Simulation summary

B4 ZnO, Mo$_{Zn}$ defect, charge +3, spin 1/2, about Cs symmetry, nucleus: Mo with 5 O at 1.79 to 2.16 Å, part of the defect and with the most spin by HSE06 (remark: not checked against measurements) => quadrupole coupling eQVzz/h of ⁹⁵Mo -5.69 MHz, field-gradient asymmetry η 0.40
rutile SnO2 (P42/mnm), Mo on Sn's site, charge +1, spin 1/2, about D2h symmetry, nucleus: Mo with 6 O at 1.94 to 1.99 Å, part of the defect and with the most spin by HSE06 (remark: not checked against measurements; the sign means little, as η is near 1) => quadrupole coupling eQVzz/h of ⁹⁵Mo -5.17 MHz, field-gradient asymmetry η 0.96
diamond-cubic Ge, Mo$_{Ge}$ defect, at the measured lattice, charge 0, spin 1, about Td symmetry, nucleus: Mo with 4 Ge at 2.48 to 2.49 Å, part of the defect and with the most spin by r2SCAN on HSE06 geometries (remark: not checked against measurements) => quadrupole coupling eQVzz/h of ⁹⁵Mo 0.00 MHz